DFT results

When InGa7Se6S2 (space group P3m1) (at p = 0.5 GPa) is calculated with PET-OMAD-S+D3(BJ) (machine-learned potential) (remark: without LO-TO splitting), the highest zone-center phonon frequency is 330 cm⁻¹.
When CaAu2In (space group Fm-3m) is calculated with PBEsol (remark: without LO-TO splitting), the highest zone-center phonon frequency is 203 cm⁻¹.
When intermetallic TiIrCu (space group Cmcm) (at p = 5 GPa) is calculated with PBEsol (remark: without LO-TO splitting), the highest zone-center phonon frequency is 299 cm⁻¹.
When CoPdCu2N (cobalt palladium copper nitride) (space group P4/mmm) is calculated with r²SCAN (remark: without LO-TO splitting), the highest zone-center phonon frequency is 682 cm⁻¹.
We ran PBEsol on MoP2 (molybdenum phosphide) (space group C2/m) (remark: without LO-TO splitting) and found that its highest zone-center phonon frequency is 478 cm⁻¹.
We ran PBEsol on intermetallic AgZrTa (space group Cmme) (remark: without LO-TO splitting) and found that its highest zone-center phonon frequency is 180 cm⁻¹.
When intermetallic Ca2Pd3In (space group R-3m) is calculated with PBEsol (remark: without LO-TO splitting), the highest zone-center phonon frequency is 246 cm⁻¹.
We ran r²SCAN on intermetallic SrPt2Cu3 (space group P6/mmm) (in the SrPt2Au3 lattice) (remark: without LO-TO splitting) and found that its highest zone-center phonon frequency is 123 cm⁻¹.